Calculated properties

With r2SCAN+rVV10, we obtain for chalcopyrite zinc tin diarsenide a mass per unit volume of 5.55 g/cm^3, a signed distance to the hull of all other phases (positive above) of -98 meV atom⁻¹ and an energy of cohesion of 3.07 eV/atom. As measured, ZnSnAs2 (I-42d) has a density of 5.53 g/cm³ (298 K, pycnometry). Calculations on KScP4O12 [C2/c] with r2SCAN+rVV10 yield a mass per unit volume of 3.10 g/cm^3, a signed distance to the hull of all other phases (positive above) of 20 meV atom⁻¹ and an energy of cohesion of 5.61 eV/atom. With DFT-r2SCAN, we obtain for TiGeSi [No. 43] a mass per unit volume of 5.53 g/cm^3, a signed distance to the hull of all other phases (positive above) of 97 meV atom⁻¹, an energy of cohesion of 4.84 eV/atom and a DOS at the Fermi level of 0.36 per eV per atom. Calculations on MgGa$_{2}$SiN$_{4}$ [No. 31] with DFT-r2SCAN yield a mass per unit volume of 4.68 g/cm^3, a signed distance to the hull of all other phases (positive above) of 6 meV atom⁻¹ and an energy of cohesion of 4.89 eV/atom. With DFT-r2SCAN, we obtain for NdBiO$_{2}$Cl$_{2}$ [No. 99] a mass per unit volume of 6.77 g/cm^3 and a signed distance to the hull of all other phases (positive above) of 2 meV atom⁻¹. Calculations on Sr$_{3}$Ga$_{2}$O$_{6}$ [No. 64] with DFT-r2SCAN yield a mass per unit volume of 4.84 g/cm^3, a signed distance to the hull of all other phases (positive above) of 121 meV atom⁻¹ and an energy of cohesion of 5.07 eV/atom. With DFT-r2SCAN, we obtain for pre-perovskite PbTiO3 [I4/m] a mass per unit volume of 6.84 g/cm^3, a signed distance to the hull of all other phases (positive above) of 5 meV atom⁻¹ and an energy of cohesion of 5.74 eV/atom. As measured, PbTiO3 (tetragonal, P4mm) has a density of 7.95 g/cm³ (single crystal, 293 K). With DFT-r2SCAN, we obtain for Mn2FeAl3 [C2/m] a mass per unit volume of 5.03 g/cm^3, a signed distance to the hull of all other phases (positive above) of 7 meV atom⁻¹, an energy of cohesion of 3.95 eV/atom and a DOS at the Fermi level of 0.57 per eV per atom. With DFT-HSE06, we obtain for SmScSe$_{3}$ [No. 62] a mass per unit volume of 5.80 g/cm^3 and a signed distance to the hull of all other phases (positive above) of 6 meV atom⁻¹. With DFT-r2SCAN, we obtain for HfAs [No. 225] a mass per unit volume of 10.70 g/cm^3, a signed distance to the hull of all other phases (positive above) of 94 meV atom⁻¹, an energy of cohesion of 5.67 eV/atom and a DOS at the Fermi level of 0.45 per eV per atom. Calculations on PrPd₃O₄ [Pm-3n, cubic] with DFT-r2SCAN yield a mass per unit volume of 8.51 g/cm^3, a signed distance to the hull of all other phases (positive above) of 35 meV atom⁻¹ and a DOS at the Fermi level of 0.39 per eV per atom. Calculations on Cr$_{2}$Ta$_{2}$O$_{11}$ [No. 166] with DFT-r2SCAN yield a mass per unit volume of 4.83 g/cm^3, a signed distance to the hull of all other phases (positive above) of -26 meV atom⁻¹ and an energy of cohesion of 5.97 eV/atom. Calculations on SrMg$_{2}$As$_{2}$ [No. 164] with r2SCAN+rVV10 yield a mass per unit volume of 3.83 g/cm^3, a signed distance to the hull of all other phases (positive above) of -130 meV atom⁻¹ and an energy of cohesion of 3.50 eV/atom. With DFT-r2SCAN, we obtain for GaSbO4 [Cmmm] a mass per unit volume of 6.56 g/cm^3, a signed distance to the hull of all other phases (positive above) of -99 meV atom⁻¹ and an energy of cohesion of 4.59 eV/atom. Experiment gives GaSbO4 (rutile, P42/mnm) a density of 6.54 g/cm³. With optB86b-vdW, we obtain for α-titanium nitride bromide [No. 59] a mass per unit volume of 4.29 g/cm^3 and a signed distance to the hull of all other phases (positive above) of -19 meV atom⁻¹. With DFT-r2SCAN, we obtain for FeB-type titanium monosilicide [No. 62] a mass per unit volume of 4.28 g/cm^3, a signed distance to the hull of all other phases (positive above) of -45 meV atom⁻¹, an energy of cohesion of 5.46 eV/atom and a DOS at the Fermi level of 0.24 per eV per atom. As measured, it has a density of 4.24 g/cm³ (orthorhombic). With DFT-r2SCAN, we obtain for LaZr$_{4}$Se$_{8}$ [No. 166] a mass per unit volume of 5.34 g/cm^3, a signed distance to the hull of all other phases (positive above) of 12 meV atom⁻¹, an energy of cohesion of 5.34 eV/atom and a DOS at the Fermi level of 0.36 per eV per atom. With r2SCAN+rVV10, we obtain for Ba$_{2}$Bi$_{3}$ [No. 71] a mass per unit volume of 7.78 g/cm^3, a signed distance to the hull of all other phases (positive above) of -14 meV atom⁻¹, an energy of cohesion of 3.37 eV/atom and a DOS at the Fermi level of 0.45 per eV per atom. Calculations on K7P [C2/c] with DFT-r2SCAN yield a mass per unit volume of 0.93 g/cm^3, a signed distance to the hull of all other phases (positive above) of 62 meV atom⁻¹, an energy of cohesion of 1.28 eV/atom and a DOS at the Fermi level of 0.49 per eV per atom. With r2SCAN+rVV10, we obtain for MgCdSi$_{2}$As$_{4}$ [No. 82] a mass per unit volume of 4.37 g/cm^3, a signed distance to the hull of all other phases (positive above) of -1 meV atom⁻¹ and an energy of cohesion of 3.43 eV/atom. Calculations on Ba6ZrS8 [Fm-3m] with DFT-r2SCAN yield a mass per unit volume of 3.91 g/cm^3, a signed distance to the hull of all other phases (positive above) of 33 meV atom⁻¹ and an energy of cohesion of 5.07 eV/atom. Calculations on Zr$_{2}$AgCd [No. 99] with DFT-r2SCAN yield a mass per unit volume of 8.00 g/cm^3, a signed distance to the hull of all other phases (positive above) of 33 meV atom⁻¹, an energy of cohesion of 3.93 eV/atom and a DOS at the Fermi level of 0.37 per eV per atom. Calculations on Ag$_{2}$BeSnSe$_{4}$ [No. 121] with r2SCAN+rVV10 yield a mass per unit volume of 5.68 g/cm^3, a signed distance to the hull of all other phases (positive above) of 54 meV atom⁻¹ and an energy of cohesion of 3.46 eV/atom. Calculations on aluminium arsenite [No. 62] with r2SCAN+rVV10 yield a mass per unit volume of 5.09 g/cm^3, a signed distance to the hull of all other phases (positive above) of 220 meV atom⁻¹ and an energy of cohesion of 5.19 eV/atom. Calculations on YAlC [Cmcm] with rev-vdW-DF2 yield a mass per unit volume of 3.99 g/cm^3, a signed distance to the hull of all other phases (positive above) of 189 meV atom⁻¹ and a DOS at the Fermi level of 0.23 per eV per atom. With DFT-r2SCAN, we obtain for Ta$_{3}$O$_{7}$F [No. 35] a mass per unit volume of 8.43 g/cm^3, a signed distance to the hull of all other phases (positive above) of -1 meV atom⁻¹ and an energy of cohesion of 7.22 eV/atom. Calculations on MgZrBi [No. 129] with DFT-r2SCAN yield a mass per unit volume of 7.35 g/cm^3, a signed distance to the hull of all other phases (positive above) of -97 meV atom⁻¹, an energy of cohesion of 3.67 eV/atom and a DOS at the Fermi level of 0.24 per eV per atom. Calculations on anti-ThCr2Si2-type Er$_{2}$BiO$_{2}$ with DFT-r2SCAN yield a mass per unit volume of 9.82 g/cm^3, a signed distance to the hull of all other phases (positive above) of -73 meV atom⁻¹ and a DOS at the Fermi level of 0.11 per eV per atom. With rev-vdW-DF2, we obtain for AuSCl [No. 2] a mass per unit volume of 6.08 g/cm^3 and a signed distance to the hull of all other phases (positive above) of 10 meV atom⁻¹. Calculations on Y4S5 [I4/m] with DFT (LDA) yield a mass per unit volume of 4.36 g/cm^3, a signed distance to the hull of all other phases (positive above) of 14 meV atom⁻¹ and a DOS at the Fermi level of 0.30 per eV per atom. With r2SCAN+rVV10, we obtain for RbAl(SeO$_{4}$)$_{2}$ [No. 164] a mass per unit volume of 3.59 g/cm^3, a signed distance to the hull of all other phases (positive above) of 70 meV atom⁻¹ and an energy of cohesion of 4.21 eV/atom. With DFT-r2SCAN, we obtain for Zr$_{2}$NiGe$_{2}$ [No. 12] a mass per unit volume of 7.62 g/cm^3, a signed distance to the hull of all other phases (positive above) of 18 meV atom⁻¹, an energy of cohesion of 5.60 eV/atom and a DOS at the Fermi level of 0.58 per eV per atom.